crystal; symmetry; method; remark; calculated energy gap [eV]; experimental value
hcp Sr; -; DFT (LDA); -; 0.00; Sr (fcc, Fm-3m): band gap 0 eV (a metal, no gap)
SnPb7Te8; P4/mmm; r2SCAN0; doubtful: the k-mesh, or the interpolation on it, may be too coarse; 1.59; -